According to PBEsol, Zn6S5Te (Cm) (uniaxial [010] strain of -1%) has a lowest zone-center optical phonon frequency (negative if imaginary) of 44.15 cm^-1.